Relaxed structures from a DFT study of the aqueous equilibrium [Fe(C2H4NO2)2(H2O)2]⁺ + C2H4NO2⁻ ⇌ [Fe(C2H4NO2)3] + 2 H2O; ligand, in any protonation state: glycinate

They can include metastable forms and fragments. Learned potentials proposed many of the starting structures.

A dissolved species (6 C, 1 Fe, 12 H, 3 N and 6 O atoms, sextet), relaxed in B3LYP-D4 in a continuum of water:
28
pbc="F F F"
Fe 0.306 -0.145 0.315
N 0.445 -1.004 -1.68
C 1.658 -0.506 -2.349
C 2.672 0.009 -1.33
O 3.836 0.235 -1.666
O 2.212 0.218 -0.136
H 0.5 -2.016 -1.538
H -0.386 -0.835 -2.252
H 1.393 0.348 -2.991
H 2.129 -1.269 -2.985
N -1.716 -0.94 0.528
C -1.723 -1.901 1.644
C -0.329 -2.478 1.878
O 0.648 -1.821 1.336
O -0.176 -3.486 2.571
H -2.392 -0.19 0.692
H -2.001 -1.399 -0.341
H -2.008 -1.379 2.57
H -2.439 -2.72 1.487
N -0.485 1.686 -0.584
C -0.248 2.81 0.337
C -0.058 2.317 1.769
O 0.188 1.052 1.901
O -0.11 3.107 2.715
H -1.487 1.568 -0.756
H -0.057 1.867 -1.495
H 0.686 3.32 0.053
H -1.057 3.553 0.308

A dissolved species (6 C, 1 Fe, 14 H, 3 N and 7 O atoms, sextet), relaxed in B3LYP-D4 in a continuum of water:
31
pbc="F F F"
Fe -0.363 -0.02 -0.013
N -0.151 -0.879 1.961
C -1.466 -1.31 2.459
C -2.597 -0.542 1.773
O -3.744 -0.594 2.237
O -2.279 0.105 0.706
H 0.513 -1.656 1.95
H 0.248 -0.157 2.566
H -1.558 -1.198 3.549
H -1.614 -2.373 2.218
N -1.095 0.254 -2.031
C -1.843 -0.929 -2.481
C -1.414 -2.178 -1.71
O -1.759 -3.297 -2.12
O -0.731 -1.976 -0.643
H -1.663 1.101 -2.092
H -0.271 0.41 -2.619
H -2.914 -0.778 -2.273
H -1.734 -1.108 -3.56
N 2.56 1.861 0.895
C 3.15 1.538 -0.425
C 2.528 0.3 -1.068
O 1.588 -0.298 -0.428
O 2.976 -0.064 -2.16
H 2.962 2.728 1.271
H 2.738 1.117 1.581
H 2.988 2.396 -1.092
H 4.232 1.385 -0.315
O -0.031 1.843 0.327
H 1.5 1.978 0.801
H -0.756 2.338 0.738

A dissolved species (6 C, 1 Fe, 16 H, 3 N and 8 O atoms, sextet), relaxed in B3LYP-D4 in a continuum of water:
34
pbc="F F F"
Fe -0.494 1.013 0.059
N 0.02 0.492 2.113
C -0.045 -0.904 2.576
C 1.052 -1.828 2.043
O 1.053 -2.996 2.489
O 1.873 -1.396 1.167
H -0.662 1.036 2.649
H 0.932 0.894 2.346
H -0.008 -0.954 3.677
H -1.009 -1.335 2.266
N 1.238 -2.873 -1.165
C -0.224 -3.123 -1.082
C -1.007 -1.831 -0.862
O -2.229 -1.9 -0.676
O -0.302 -0.763 -0.88
H 1.475 -2.294 -1.981
H 1.753 -3.758 -1.254
H -0.411 -3.804 -0.242
H -0.558 -3.608 -2.009
N -0.454 2.08 -1.838
C -0.734 3.506 -1.616
C -0.421 3.91 -0.176
O -0.269 2.942 0.663
O -0.359 5.107 0.131
H -1.115 1.672 -2.502
H 0.481 1.946 -2.228
H -1.807 3.696 -1.772
H -0.177 4.157 -2.306
O 1.721 0.863 -0.194
O -2.346 0.848 0.305
H -2.647 -0.035 0.014
H 2.195 1.578 0.257
H 1.591 -2.37 -0.314
H 1.893 0.034 0.343

A dissolved species (6 C, 1 Fe, 14 H, 3 N and 7 O atoms, sextet), relaxed in B3LYP-D4 in a continuum of water:
31
pbc="F F F"
Fe 0.264 0.495 0.06
N -1.915 -2.12 -1.157
C -2.256 -1.252 -2.289
C -1.228 -0.159 -2.565
O -1.376 0.56 -3.557
O -0.231 -0.042 -1.748
H -1.098 -2.695 -1.377
H -2.685 -2.768 -0.978
H -2.398 -1.811 -3.229
H -3.208 -0.743 -2.072
N 0.515 1.25 2.094
C -0.446 2.338 2.329
C -0.882 2.974 1.011
O -0.622 2.292 -0.057
O -1.474 4.057 1.007
H 1.476 1.597 2.15
H 0.422 0.519 2.803
H -0.049 3.114 2.999
H -1.354 1.925 2.795
N 1.508 -1.245 0.471
C 2.804 -1.101 -0.209
C 3.097 0.364 -0.523
O 2.093 1.173 -0.428
O 4.229 0.712 -0.873
H 1.635 -1.329 1.482
H 1.021 -2.092 0.169
H 3.633 -1.523 0.377
H 2.772 -1.632 -1.173
O -1.359 -0.558 0.794
H -1.26 -1.018 1.643
H -1.627 -1.284 0.048

A dissolved species (6 C, 1 Fe, 12 H, 3 N and 6 O atoms, sextet), relaxed in B3LYP-D4 in a continuum of water:
28
pbc="F F F"
Fe -0.107 0.141 -0.117
N 0.725 -1.691 -0.943
C -0.224 -2.277 -1.902
C -1.202 -1.222 -2.413
O -1.25 -0.123 -1.728
O -1.909 -1.447 -3.398
H 1.614 -1.471 -1.401
H 0.945 -2.345 -0.188
H -0.826 -3.047 -1.395
H 0.28 -2.754 -2.754
N 1.49 1.345 -0.938
C 1.417 2.699 -0.366
C 0 3.012 0.11
O -0.789 1.993 0.229
O -0.325 4.17 0.385
H 2.408 0.925 -0.776
H 1.353 1.373 -1.953
H 2.068 2.752 0.52
H 1.749 3.472 -1.074
N -1.569 -0.718 1.215
C -1.113 -0.585 2.607
C 0.405 -0.428 2.67
O 0.987 -0.132 1.553
O 1 -0.55 3.745
H -2.483 -0.28 1.078
H -1.678 -1.704 0.959
H -1.545 0.327 3.045
H -1.421 -1.436 3.231

A dissolved species (6 C, 1 Fe, 14 H, 3 N and 7 O atoms, sextet), relaxed in B3LYP-D4 in a continuum of water:
31
pbc="F F F"
Fe 0.137 0.236 -0.245
N 0.238 -0.525 -2.269
C 0.599 0.56 -3.194
C 1.328 1.689 -2.467
O 1.257 1.675 -1.181
O 1.915 2.563 -3.119
H 0.945 -1.264 -2.28
H -0.647 -0.96 -2.535
H 1.216 0.207 -4.033
H -0.319 0.996 -3.616
N 0.535 -2.006 2.496
C -0.08 -3.096 1.704
C -0.896 -2.583 0.52
O -1.434 -3.419 -0.213
O -0.991 -1.309 0.37
H 1.126 -1.383 1.855
H 1.131 -2.387 3.24
H -0.728 -3.7 2.354
H 0.725 -3.741 1.324
N -0.208 1.62 1.39
C -1.098 2.71 0.968
C -1.979 2.271 -0.201
O -1.617 1.198 -0.806
O -2.957 2.962 -0.525
H -0.63 1.076 2.147
H 0.679 1.98 1.749
H -0.49 3.555 0.611
H -1.732 3.077 1.789
O 1.68 -0.57 0.581
H -0.177 -1.416 2.944
H 2.472 -0.016 0.643

A dissolved species (6 C, 1 Fe, 16 H, 3 N and 8 O atoms, sextet), relaxed in B3LYP-D4 in a continuum of water:
34
pbc="F F F"
Fe 0.337 -0.238 -1.077
N -1.698 -0.209 -1.926
C -2.731 -0.199 -0.882
C -2.153 0.17 0.485
O -0.876 0.193 0.579
O -2.928 0.397 1.429
H -1.82 -1 -2.56
H -1.744 0.639 -2.494
H -3.553 0.492 -1.119
H -3.165 -1.205 -0.781
N 1.782 2.582 0.727
C 0.423 3.146 0.544
C -0.211 2.742 -0.787
O 0.371 1.822 -1.464
O -1.252 3.322 -1.124
H 2.446 2.988 0.056
H 1.808 1.516 0.588
H 0.472 4.24 0.618
H -0.216 2.771 1.354
N 1.582 -2.346 1.595
C 0.168 -2.788 1.648
C -0.487 -2.866 0.27
O 0.084 -2.247 -0.698
O -1.538 -3.512 0.172
H 1.701 -1.402 1.09
H 1.964 -2.252 2.543
H 0.113 -3.767 2.142
H -0.395 -2.062 2.251
O 1.853 -0.062 0.234
O 1.226 -0.612 -2.703
H 2.136 2.794 1.667
H 2.168 -3.032 1.104
H 2.701 -0.171 -0.226
H 1.431 0.157 -3.256

A dissolved species (6 C, 1 Fe, 12 H, 3 N and 6 O atoms, sextet), relaxed in B3LYP-D4 in a continuum of water:
28
pbc="F F F"
Fe -0.292 0.346 -0.078
N 1.843 -0.137 -0.09
C 2.611 1.115 0.003
C 1.774 2.227 0.63
O 0.496 2.017 0.665
O 2.309 3.261 1.035
H 2.101 -0.658 -0.932
H 2.054 -0.748 0.702
H 3.544 0.992 0.571
H 2.877 1.454 -1.01
N -0.666 -1.54 -1.095
C -0.382 -1.393 -2.531
C -0.427 0.075 -2.949
O -0.378 0.935 -1.981
O -0.469 0.386 -4.141
H -1.659 -1.74 -0.943
H -0.147 -2.326 -0.695
H 0.64 -1.749 -2.737
H -1.071 -1.977 -3.158
N -0.533 -0.639 1.857
C -1.681 -0.031 2.549
C -2.653 0.593 1.551
O -2.182 0.793 0.36
O -3.794 0.904 1.898
H -0.689 -1.64 1.715
H 0.316 -0.557 2.421
H -2.217 -0.751 3.185
H -1.324 0.786 3.195

A dissolved species (6 C, 1 Fe, 12 H, 3 N and 6 O atoms, doublet), relaxed in B3LYP-D4 in a continuum of water:
28
pbc="F F F"
Fe -0.068 -0.119 -0.217
N -1.269 -0.873 1.195
C -0.643 -2.086 1.761
C 0.419 -2.629 0.812
O 0.781 -1.827 -0.143
O 0.905 -3.749 0.976
H -2.144 -1.115 0.721
H -1.521 -0.218 1.939
H -0.135 -1.83 2.703
H -1.383 -2.868 1.981
N 1.087 0.416 -1.752
C 0.255 0.48 -2.97
C -0.992 -0.379 -2.805
O -1.267 -0.735 -1.591
O -1.693 -0.675 -3.777
H 1.561 1.308 -1.596
H 1.819 -0.292 -1.857
H 0.811 0.169 -3.865
H -0.084 1.515 -3.123
N 1.098 0.677 1.204
C 0.456 1.901 1.73
C -0.534 2.449 0.711
O -0.844 1.638 -0.25
O -1.01 3.581 0.829
H 2.002 0.911 0.783
H 1.31 0.03 1.968
H 1.196 2.669 1.995
H -0.112 1.651 2.639

A dissolved species (6 C, 1 Fe, 12 H, 3 N and 6 O atoms, doublet), relaxed in B3LYP-D4 in a continuum of water:
28
pbc="F F F"
Fe -0.032 0.017 0.138
N 1.549 0.179 -1.071
C 1.479 -0.859 -2.123
C 0.541 -1.98 -1.694
O -0.188 -1.723 -0.653
O 0.484 -3.04 -2.321
H 1.574 1.114 -1.484
H 2.417 0.086 -0.537
H 1.068 -0.421 -3.044
H 2.471 -1.268 -2.358
N -1.241 0.857 -1.214
C -2.621 0.427 -0.91
C -2.748 0.019 0.554
O -1.634 -0.209 1.177
O -3.857 -0.114 1.078
H -1.013 0.65 -2.189
H -1.155 1.872 -1.108
H -3.358 1.206 -1.148
H -2.86 -0.462 -1.512
N 0.986 -0.717 1.691
C 1.073 0.326 2.733
C 0.853 1.703 2.122
O 0.382 1.71 0.912
O 1.092 2.731 2.759
H 1.922 -1.03 1.419
H 0.499 -1.544 2.045
H 0.278 0.17 3.477
H 2.037 0.303 3.26

A dissolved species (6 C, 1 Fe, 12 H, 3 N and 6 O atoms, doublet), relaxed in B3LYP-D4 in a continuum of water:
28
pbc="F F F"
Fe 0.043 -0.045 -0.152
N -1.872 0.072 0.388
C -2.69 0.327 -0.819
C -1.838 0.954 -1.916
O -0.56 0.882 -1.737
O -2.363 1.466 -2.909
H -2.006 0.825 1.069
H -2.179 -0.789 0.847
H -3.069 -0.629 -1.207
H -3.552 0.97 -0.595
N 0.562 1.737 0.574
C 1.794 2.187 -0.112
C 2.546 0.997 -0.693
O 1.878 -0.109 -0.752
O 3.707 1.117 -1.096
H 0.724 1.677 1.584
H -0.187 2.422 0.442
H 1.521 2.842 -0.952
H 2.448 2.756 0.563
N 0.631 -1.079 1.446
C 0.863 -2.484 1.044
C 0.094 -2.808 -0.23
O -0.368 -1.788 -0.877
O -0.041 -3.976 -0.607
H 1.483 -0.68 1.849
H -0.083 -1.034 2.179
H 0.583 -3.184 1.843
H 1.931 -2.626 0.826

A dissolved species with 12 outer waters (6 C, 1 Fe, 36 H, 3 N and 18 O atoms, sextet), relaxed in B3LYP-D4 in a continuum of water:
64
pbc="F F F"
Fe 0.299 -0.296 -0.63
N 0.803 -2.254 -1.36
C -0.137 -2.656 -2.415
C -1.433 -1.868 -2.29
O -1.366 -0.789 -1.591
O -2.474 -2.24 -2.854
H 1.783 -2.31 -1.682
H 0.693 -2.873 -0.55
H -0.354 -3.733 -2.401
H 0.29 -2.41 -3.4
N 1.431 0.659 -2.211
C 1.551 2.095 -1.923
C 0.403 2.564 -1.037
O -0.304 1.637 -0.483
O 0.206 3.774 -0.859
H 2.35 0.231 -2.341
H 0.911 0.506 -3.079
H 2.481 2.277 -1.364
H 1.583 2.709 -2.835
N -0.488 -0.783 1.283
C 0.416 -0.334 2.344
C 1.846 -0.254 1.823
O 1.966 -0.217 0.537
O 2.801 -0.198 2.609
H -1.448 -0.419 1.394
H -0.572 -1.811 1.275
H 0.137 0.684 2.66
H 0.385 -0.981 3.232
O -4.188 -0.024 -2.805
H -5.072 -0.31 -2.529
H -3.643 -0.846 -2.809
O -4.327 1.662 3.111
H -5.282 1.659 3.275
H -4.181 2.386 2.446
O 3.56 -2.168 -2.384
H 3.979 -1.513 -1.771
H 4.093 -2.972 -2.299
O -3.55 -2.64 0.126
H -3.539 -1.739 0.532
H -3.559 -2.481 -0.832
O -3.156 1.683 -0.886
H -2.179 1.66 -0.909
H -3.478 1.097 -1.612
O 7.055 1.325 3.062
H 6.888 1.305 4.015
H 6.463 0.629 2.69
O -3.339 -0.118 1.219
H -3.32 0.53 0.475
H -3.756 0.376 1.962
O -3.82 3.487 1.144
H -2.922 3.878 1.265
H -3.708 2.885 0.377
O 5.42 -0.595 1.907
H 4.47 -0.462 2.161
H 5.635 -1.498 2.188
O -1.241 4.459 1.391
H -1.176 5.424 1.455
H -0.747 4.222 0.568
O 4.423 -0.187 -0.696
H 3.542 -0.121 -0.26
H 5.008 -0.398 0.062
O -1.031 -3.641 0.673
H -1.954 -3.343 0.476
H -1.127 -4.319 1.357

A dissolved species with 12 outer waters (6 C, 1 Fe, 38 H, 3 N and 19 O atoms, sextet), relaxed in B3LYP-D4 in a continuum of water:
67
pbc="F F F"
Fe 0.242 -0.872 0.692
N 0.407 -2.078 2.487
C -0.915 -2.376 3.051
C -1.945 -1.358 2.582
O -3.043 -1.279 3.163
O -1.623 -0.643 1.568
H 0.924 -2.935 2.281
H 0.974 -1.544 3.15
H -0.906 -2.41 4.15
H -1.256 -3.357 2.69
N -0.472 -0.152 -1.201
C -1.477 -1.064 -1.758
C -1.277 -2.481 -1.23
O -1.896 -3.425 -1.737
O -0.445 -2.606 -0.251
H -0.85 0.8 -1.134
H 0.348 -0.112 -1.819
H -2.48 -0.737 -1.449
H -1.458 -1.085 -2.857
N 3.52 0.792 1.288
C 3.864 0.26 -0.048
C 3.146 -1.035 -0.395
O 2.145 -1.383 0.317
O 3.552 -1.675 -1.382
H 3.84 1.781 1.349
H 3.946 0.244 2.043
H 3.564 1.006 -0.798
H 4.95 0.119 -0.121
O 0.797 0.873 1.288
H 2.473 0.815 1.431
H 0.188 1.326 1.891
O 1.419 2.885 -0.453
H 1.387 2.591 -1.401
H 1.168 2.099 0.093
O -2.236 2.438 -1.183
H -1.801 3.14 -0.648
H -2.812 1.909 -0.578
O -3.695 0.735 0.342
H -2.951 0.212 0.718
H -4.225 0.955 1.138
O 1.304 2.179 -3.083
H 0.355 2.237 -3.349
H 1.525 1.23 -3.214
O 1.74 -3.816 -1.706
H 1.048 -3.531 -1.076
H 2.432 -3.123 -1.611
O 0.615 -2.922 -4.063
H 0.974 -3.328 -3.234
H -0.348 -2.966 -3.961
O 1.825 -0.522 -3.399
H 1.3 -1.297 -3.711
H 2.502 -0.911 -2.816
O -1.383 2.147 -3.718
H -1.769 2.257 -2.812
H -1.738 2.882 -4.239
O -4.855 0.789 2.896
H -4.566 1.505 3.48
H -4.196 0.067 3.031
O 3.819 3.542 0.688
H 2.95 3.404 0.23
H 3.651 4.229 1.35
O -3.703 -2.812 5.372
H -3.438 -2.265 4.596
H -3.622 -2.216 6.131
O -0.762 4.431 0.049
H 0.079 3.928 -0.108
H -0.832 4.51 1.013

A dissolved species with 12 outer waters (6 C, 1 Fe, 36 H, 3 N and 18 O atoms, doublet), relaxed in B3LYP-D4 in a continuum of water:
64
pbc="F F F"
Fe 0.092 1.074 -0.097
N 1.747 1.387 -1.154
C 1.914 0.293 -2.126
C 1.224 -0.953 -1.606
O 0.37 -0.752 -0.658
O 1.452 -2.072 -2.091
H 1.67 2.3 -1.624
H 2.559 1.412 -0.531
H 1.421 0.561 -3.074
H 2.97 0.083 -2.342
N -1.039 1.578 -1.656
C -2.382 1.894 -1.135
C -2.646 1.135 0.157
O -1.596 0.673 0.759
O -3.796 1.009 0.596
H -1.115 0.802 -2.332
H -0.634 2.389 -2.139
H -2.441 2.966 -0.894
H -3.172 1.669 -1.865
N 1.028 0.737 1.636
C 0.81 1.896 2.521
C 0.479 3.121 1.685
O 0.1 2.879 0.472
O 0.556 4.271 2.135
H 2.031 0.588 1.463
H 0.692 -0.123 2.079
H -0.056 1.706 3.172
H 1.679 2.098 3.163
O 0.551 5.812 -0.279
H 0.549 5.346 0.588
H 1.258 6.472 -0.209
O 0.794 3.921 -2.336
H 1.063 4.399 -3.134
H 0.734 4.606 -1.629
O 3.661 -0.215 0.675
H 4.499 -0.031 1.123
H 3.336 -1.063 1.076
O -1.727 -0.633 -3.472
H -1.316 -0.604 -4.349
H -1.564 -1.55 -3.153
O -1.903 -1.351 2.565
H -2.826 -1.21 2.872
H -1.756 -0.582 1.963
O -1.158 -2.82 0.321
H -1.56 -2.5 1.158
H -0.646 -2.041 0.002
O 0.566 -1.779 3.609
H 0.741 -1.142 4.318
H -0.374 -1.627 3.345
O 1.288 -4.072 -0.064
H 1.444 -3.458 -0.813
H 0.392 -3.798 0.24
O 2.617 -2.457 1.827
H 1.89 -2.187 2.432
H 2.193 -3.062 1.178
O -4.48 -0.385 2.895
H -4.263 0.12 2.075
H -5.225 -0.954 2.65
O -1.127 -3.213 -2.507
H -1.449 -3.183 -1.584
H -0.189 -2.943 -2.416
O 0.021 -5.873 -1.937
H -0.502 -5.133 -2.3
H 0.551 -5.431 -1.242
